Simulation summary

Zr5Sb3As (P63/mcm) by DFT (r2SCAN) -> ΔE$_{f}$ -0.9 eV/atom